Calculated properties

crystal & theory & r(N···H) of the scissile bond in the transition structure [angstrom] & ν‡ (magnitude of the imaginary frequency, fixed slab) [cm^-1] & q_Bader(ads) at the TS [e] & ΔZPE‡ (forward) [eV] \\
\hline
reaction Ta((CH3)3CN)(N(CH3)2)(NH3)* → Ta((CH3)3CN)(N(CH3)2)(NH2)* + H* on N-terminated ε-TaN(10-11) & rev-vdW-DF2 & 1.44 & 1108 & 0.05 & -0.17 \\